According to r²SCAN, the (100) surface of Ti2RuSi2 (P4/mbm) (9.2 Å film) has a D(E) averaged from about 0.2 eV below to about 0.2 eV above EF of 0.647 states/eV per atom.
According to PBEsol, the (112̄0) surface of TaHfSi₂C₄ (#156) (slab thickness = 4.9 Å) has a D(E) averaged from about 0.2 eV below to about 0.2 eV above EF of 0.160 states/eV per atom.
According to vdW-DF, a (001) film of MoNiB2 (about 13 Å thick (on the ordered crystal's own axes), with Ir for the outermost Ni) has a D(E) averaged from about 0.2 eV below to about 0.2 eV above EF of 0.391 states/eV per atom.
At the PBEsol level, the (100) surface of NbTiGe (#129) (slab thickness = 10.8 Å) shows a D(E) averaged from about 0.2 eV below to about 0.2 eV above EF of 0.849 states/eV per atom.